Simulation summary

When Sc on In's site in bixbyite In2O3 (space group Ia-3) (charge +1, spin 1/2, on the In site with 6 O at a mean 2.19 Å, about C1 symmetry, nucleus: In with 6 O at 2.12 to 2.21 Å, 2.21 Å from the atom with the most spin) is calculated with DFT-HSE06, the indium-115 quadrupole coupling constant eQV_zz/h is -102 MHz, the electric field gradient asymmetry parameter is 0.21, the spin density integrated over the atom's Voronoi cell is -0.009 electrons, the site-projected net spin of s character (PAW sphere) is -0.005 electrons and the net p-electron spin within the atom's projector augmented-wave sphere is -0.007 electrons.